Relaxed structures from a DFT study of the gas-phase protolysis IrCl3 + (CH3)2NNH2 → Ir(CH3N(CH3)NH)Cl2 + HCl

They can include metastable forms and fragments. Learned potentials proposed many of the starting structures.

A free molecule (2 C, 2 Cl, 7 H, 1 Ir and 2 N atoms, singlet), relaxed in ωB97X-D3(BJ):
14
pbc="F F F"
Ir 1.358 1.261 -0.299
C -0.811 -0.415 1.118
H -1.848 -0.752 0.959
H -0.78 0.478 1.753
H -0.231 -1.204 1.613
N -0.184 -0.114 -0.175
C -0.188 -1.249 -1.105
H 0.256 -0.929 -2.055
H 0.417 -2.056 -0.669
H -1.219 -1.598 -1.276
N -0.496 1.118 -0.762
H -1.162 1.63 -0.184
Cl 1.931 1.082 1.85
Cl 2.958 2.747 -0.769

A free molecule (2 C, 2 Cl, 7 H, 1 Ir and 2 N atoms, triplet), relaxed in ωB97X-D3(BJ):
14
pbc="F F F"
Ir -1.821 -0.136 -0.258
C 1.126 -0.33 -0.914
H 2.055 0.26 -0.861
H 0.674 -0.248 -1.911
H 1.343 -1.387 -0.71
N 0.166 0.151 0.089
C 0.671 0.074 1.468
H -0.082 0.504 2.137
H 0.834 -0.983 1.722
H 1.613 0.638 1.553
N -0.518 1.356 -0.184
H -0.247 1.689 -1.11
Cl -3.751 0.771 -0.965
Cl -2.064 -2.359 -0.056

The reactants' complex (2 C, 3 Cl, 8 H, 1 Ir and 2 N atoms, triplet), relaxed in ωB97X-D3(BJ):
16
pbc="F F F"
Ir 1.875 -0.704 -0.368
Cl 2.131 -1.511 1.725
Cl 3.794 0.417 -0.4
Cl 1.583 -0.704 -2.606
C -0.785 0.509 1.433
H -0.77 -0.283 2.196
H -1.578 1.226 1.686
H 0.193 1.025 1.444
N -1.109 -0.062 0.13
C -1.085 0.942 -0.929
H -0.117 1.471 -0.997
H -1.294 0.469 -1.9
H -1.882 1.667 -0.714
N -0.171 -1.116 -0.184
H -0.29 -1.822 0.545
H -0.494 -1.526 -1.061
